First-principles data

theta-Ga2Cu by PBE -> formation energy per atom 0.0 eV/atom
LuBiAl2O6 (space group R3, No. 146), ε_biax = -1.2% in the (0001) plane by PBEsol -> hole effective mass (harmonic mean over directions) 1.604 m₀
CrReO6 (space group P4/mbm, No. 127), constrained to the CrMoO6 lattice by r2SCAN -> mean NN distance 1.834 Å, average Re-site bond length (6 nearest neighbors) 1.861 Å
CrFeCoAg (space group F-43m, No. 216) by PBEsol -> V/N 13 Å^3/atom
Cu3Au3Sn2 (space group P-6m2), -0.8% biaxial strain in the (10-10) plane by PBEsol -> calculated bandgap energy 0.0 eV
1T-HfS2, ε_biax = -1.5% in the (0001) plane by PBE -> average electron effective mass 0.48 m₀
TaWC2 (space group P4/mmm, No. 123), ε_biax = +3.6% in the (100) plane by PBE -> V/N 11 Å^3/atom
Mn3Co4 (space group R-3m, No. 166), ε_biax = -2% in the (0001) plane by PET-OMat-S (machine-learned potential) -> V/N 10 Å^3/atom
Fe3Co5 (space group Pmm2) by PBE -> DOS near E_F (about ±0.2 eV) 0.871 states/eV per atom, spin polarisation in the vicinity of the Fermi level -64.52 %, largest atomic spin magnetic moment 2.750 μB
Ca3ZnO4 (space group P-6m2, No. 187) by rSCAN (remark: doubtful: it includes the strain energy of another functional's geometry) -> formation energy per atom -2.6 eV/atom
CsCl-type CsI (space group Pm-3m, No. 221) by LDA -> Voigt–Reuss–Hill shear modulus 10.03 GPa, Young's modulus E in the Hill approximation 25.14 GPa, C11 29.47 GPa, C12 10.64 GPa, C44 10.47 GPa; vs lab value: shear modulus = 7.4 GPa (298 K, Hill average of single-crystal elastic constants, ultrasonic), Young's modulus = 18 GPa (cubic, polycrystal, 293 K), C11 = 24.6 GPa (CsCl structure, 298 K, adiabatic), C12 = 6.61 GPa (CsCl type, single crystal, 298 K, adiabatic), C44 = 6.3 GPa (CsCl type, single crystal, 298 K)
NbTiO4 (space group P4/mmm, No. 123) by PBE+U -> DOS near E_F (about ±0.2 eV) 0.480 states/eV per atom, spin polarisation in the vicinity of the Fermi level 98.91 %, largest atomic spin magnetic moment 0.707 μB
Co2NiCu (space group Pmm2, No. 25), ε_biax = -3.6% in the (001) plane by PBEsol -> distance from Ni to its farthest first-shell neighbor 2.508 Å, lattice strain Δd/d_0 of the (001) planes 3.587 %
Bi2Te2Se, atomically thin sheet, strained -0.8% along both in-plane axes by PBEsol -> strain energy 1.029 meV/atom, avg. in-plane σ_2D (tension > 0) -0.645 N/m
cubic SrRuO3 (space group Pm-3m, No. 221) by WC -> DOS near E_F (about ±0.2 eV) 0.590 states/eV per atom, spin polarisation in the vicinity of the Fermi level 7.14 %, largest atomic spin magnetic moment 0.863 μB; vs lab value: SrRuO3 (perovskite, Pnma): ordered moment = 1.4 μB (for Ru, neutron diffraction)
BiFeO3 (space group R3c, No. 161), alternating spin-up and spin-down (0001) planes by PBE -> total magnetic moment per atom 0.0 μB per atom; vs lab value: BiFeO3 (perovskite): saturation moment per atom = 0.01 μB (in a saturating field, 5 K, weak ferromagnetism of canted antiferromagnet, epitaxial film, SQUID magnetometry)
GaSbAs2 (space group P-4m2, No. 115), constrained to the GaAlAs2 lattice by RPBE -> DOS near E_F (about ±0.2 eV) 0.527 states/eV per atom, average electron speed at the Fermi level 6.191 10⁵ m/s
Sc3InAlN5 (space group Cm, No. 8), ε_biax = +2.4% in the (100) plane by PBE -> calculated bandgap energy 0.9 eV
K2CuAsCl6 (space group Fm-3m, No. 225) by PBEsol (remark: without LO-TO splitting) -> top zone-centre optical mode 289 1/cm
Pb2Si3C5 (space group P3m1, No. 156) by optB88-vdW -> V/N 14 Å^3/atom
TiMo (space group Pm-3m, No. 221) by WC -> V/N 15 Å^3/atom
Ba2FeNbO6 (space group P4/mmm, No. 123), initial symmetry P4/mmm by r2SCAN (remark: not the ground state) -> DOS near E_F (about ±0.2 eV) 0.141 states/eV per atom, spin polarisation in the vicinity of the Fermi level -52.15 %, largest atomic spin magnetic moment 3.801 μB
KAuF4 (space group I4/mcm, No. 140) by HSE06@PBE -> calculated bandgap energy 4.4 eV
Ta3NbAs3P (space group C2, No. 5), ε_biax = +1.6% in the (001) plane by PBEsol -> calculated bandgap energy 0.0 eV